DFT results

DFT-PBEsol run on ordered Ga0.5Al0.5As (Cm), (100) biaxial strain, ε = -1.6% finished: lattice constant a = 14.95 Å, lattice constant b = 3.951 Å, lattice constant c = 6.828 Å, density = 4.563 g/cm³, mean distance to the nearest neighbour = 2.434 Å, shortest distance from Al to its first shell of neighbours = 2.432 Å
DFT-PBEsol run on GeSi12Sn (R3m), (0001) biaxial strain, ε = -1.5% finished: lattice constant a = 3.843 Å, lattice constant c = 67.69 Å, density = 3.040 g/cm³, mean distance to the nearest neighbour = 2.359 Å, shortest distance from Sn to its first shell of neighbours = 2.486 Å, longest distance from Sn to its first shell of neighbours = 2.578 Å
DFT-PBEsol run on Sc3Al2N5 (C2/m), -1.5% biaxial strain in the (100) plane finished: lattice constant a = 10.15 Å, lattice constant b = 3.019 Å, lattice constant c = 7.370 Å, density = 4.344 g/cm³, mean distance to the nearest neighbour = 2.097 Å, shortest distance from Al to its first shell of neighbours = 2.057 Å
DFT-PBE run on beta-AlGaO3 finished: lattice constant a = 12.28 Å, lattice constant b = 3.026 Å, lattice constant c = 5.765 Å, density = 4.611 g/cm³, mean distance to the nearest neighbour = 1.820 Å, β of the conventional cell = 103.3 °
DFT-PBEsol run on CdSeTeZn (P3m1), uniaxial strain ε = +0.8% along [11-20] finished: lattice constant a = 4.260 Å, lattice constant c = 7.121 Å, density = 5.670 g/cm³, mean distance to the nearest neighbour = 2.585 Å, shortest distance from Zn to its first shell of neighbours = 2.546 Å, longest distance from Zn to its first shell of neighbours = 2.627 Å
DFT-PBE run on Cd6S3Se2Te (P31m) finished: lattice constant a = 7.512 Å, lattice constant c = 7.093 Å, density = 5.059 g/cm³, mean distance to the nearest neighbour = 2.616 Å, shortest distance from Cd to its first shell of neighbours = 2.571 Å, longest distance from Cd to its first shell of neighbours = 2.847 Å
DFT-PBE run on AgAl5AuCu3 (Cm), (100) biaxial strain, ε = -3% finished: lattice constant a = 12.38 Å, lattice constant b = 4.059 Å, lattice constant c = 7.138 Å, density = 6.960 g/cm³, mean distance to the nearest neighbour = 2.483 Å, shortest distance from Al to its first shell of neighbours = 2.401 Å
DFT-PBE run on AgFe6Ge4 (R-3m) finished: lattice constant a = 5.067 Å, lattice constant c = 19.82 Å
DFT-PBE run on MnZnOS (P3m1) finished: lattice constant a = 3.648 Å, lattice constant c = 5.817 Å, density = 4.169 g/cm³, mean distance to the nearest neighbour = 2.114 Å, shortest distance from Mn to its first shell of neighbours = 2.155 Å, longest distance from Mn to its first shell of neighbours = 2.155 Å
PBE+D3(BJ) run on ordered In0.5Al0.5Se (Cm), uniaxial strain ε = +1% along [100] finished: lattice constant a = 11.48 Å, lattice constant b = 3.938 Å, lattice constant c = 13.45 Å, density = 5.249 g/cm³, mean distance to the nearest neighbour = 2.574 Å, shortest distance from In to its first shell of neighbours = 2.672 Å
DFT (r2SCAN) run on ordered TaAs0.5P0.5 (Imm2) finished: lattice constant a = 3.365 Å, lattice constant b = 3.402 Å, lattice constant c = 11.58 Å, density = 11.72 g/cm³, mean distance to the nearest neighbour = 2.551 Å, shortest distance from P to its first shell of neighbours = 2.522 Å
DFT-PBEsol run on PbSe2Sn (R-3m), (10-10) biaxial strain, ε = -2.4% finished: lattice constant a = 4.308 Å, lattice constant c = 20.39 Å, density = 7.536 g/cm³, mean distance to the nearest neighbour = 2.964 Å, shortest distance from Sn to its first shell of neighbours = 2.947 Å, longest distance from Sn to its first shell of neighbours = 2.977 Å